With RPBE on r2SCAN geometries, we obtain for one impact of a neutral 75 eV Ar atom on bare Ru(0001) slab (incidence along the surface normal, lateral distance 0.77 Å to an Ru atom at the top and 1.30 Å to an Ru atom 2.0 Å below the top, slab temperature 0 K) (remark: not checked against measurements; not converged with the k-mesh; one trajectory, not a mean) a net impact-induced energy change after slab relaxation, counting departed species at rest and taking the unimpacted slab plus free projectile as zero of 6.20 eV. Calculations on one impact of a neutral 15 eV Ar atom on reconstructed F-terminated a-SiO2 surface (incident along the normal, aimed at a point 0.1 Å from the highest atom, which is F, on a line that passes 0.10 Å from F 0.8 Å above the top and 1.02 Å from Si 0.4 Å below the top, slab at 0 K) with r2SCAN+rVV10 on r2SCAN geometries (remark: not checked against measurements; a longer run might end differently; one trajectory, not a mean; a learned potential made the glass) yield a residual energy change of the relaxed slab with the Ar and everything it emitted, at rest, versus the pristine slab and the isolated projectile of 3.68 eV. Calculations on one impact of a neutral 25 eV Ar atom on Si(100)-(2×1), with one Cl on each dimer atom, after 6.8 exchanges per nm² of Cl for F (incident along the normal, aimed at a point 0.1 Å from the highest Si atom, on a line that passes 0.59 Å from F 1.5 Å above the top and 0.10 Å from Si at the top, slab at 0 K) with PBEsol on r2SCAN geometries (remark: not checked against measurements; one trajectory, not a mean) yield a net impact-induced energy change after slab relaxation, counting departed species at rest and taking the unimpacted slab plus free projectile as zero of 2.93 eV. With r2SCAN+rVV10 on r2SCAN geometries, we obtain for one impact of a neutral 25 eV He atom on bare W(100) slab (incidence along the surface normal, lateral distance 1.45 Å to an W atom at the top and 1.35 Å to an W atom 1.5 Å below the top, slab temperature 0 K) (remark: not checked against measurements; a longer run might end differently; one trajectory, not a mean) a residual energy change of the relaxed slab with the He and everything it emitted, at rest, versus the pristine slab and the isolated projectile of 6.02 eV.